Computed values

1. hexagonal Pb3AgLa5 (space group P63/mcm), +0.8% biaxial strain parallel to (10-10): MACE-MPA-0 (machine-learned potential) strain-induced change in total energy 0.660 meV atom⁻¹, mean in-plane normal stress in the tension-positive convention 0.393 GPa
2. SnGeO4 (space group Cmmm), +1% uniaxial strain along [100]: AM05 strain-induced change in total energy 1.048 meV atom⁻¹, uniaxial stress (tension positive) 3.026 GPa
3. rhombohedral ordered Si0.5Ge0.5 (space group R3m), -2% biaxial strain parallel to (11-20): DFT (PBEsol) strain-induced change in total energy 10.23 meV atom⁻¹, mean in-plane normal stress in the tension-positive convention -3.840 GPa
4. Se (space group Pmma), +1.5% biaxial strain in the (010) plane: DFT (PBEsol) (remark: doubtful) strain-induced change in total energy 3.441 meV atom⁻¹
5. orthorhombic Ni8As6BiSb (space group Fmm2), -1.5% strain applied along the [001] axis: SevenNet-l3i5 (machine-learned potential) strain-induced change in total energy 0.801 meV atom⁻¹, uniaxial stress (tension positive) -1.105 GPa
6. tetragonal TaAs (space group I41md), under biaxial strain of +1% in the (001) plane, other dimensions fixed: DFT (PBE) strain-induced change in total energy 4.650 meV atom⁻¹, mean in-plane normal stress in the tension-positive convention 4.128 GPa
7. alpha-Ga2O3 (space group R-3c), +1.6% biaxial strain parallel to (0001): MACE-MPA-0 (machine-learned potential) strain-induced change in total energy 6.410 meV atom⁻¹, mean in-plane normal stress in the tension-positive convention 6.322 GPa
8. monoclinic NiP2, +1.6% biaxial strain parallel to (100): DFT-LDA strain-induced change in total energy 9.928 meV atom⁻¹, mean in-plane normal stress in the tension-positive convention 6.999 GPa
9. monoclinic HfGeSi4N8 (space group Pm), +2.25% strain applied along the [010] axis: MACE-MPA-0 (machine-learned potential) strain-induced change in total energy 6.019 meV atom⁻¹, uniaxial stress (tension positive) 7.080 GPa
10. Ni4SiGe3 (space group Pm), +2.4% biaxial strain in the (010) plane, other dimensions held: DFT (PBE) (remark: doubtful) strain-induced change in total energy 13.60 meV atom⁻¹
11. spinel ZnGa2O4 (space group Fd-3m), +2.4% uniaxial strain along [111]: GFN1-xTB (tight binding) strain-induced change in total energy 2.545 meV atom⁻¹, uniaxial stress (tension positive) 2.947 GPa
12. WSnSe4 (space group P-6m2), +1.2% biaxial strain in the (0001) plane: rev-vdW-DF2 (remark: doubtful) strain-induced change in total energy 2.792 meV atom⁻¹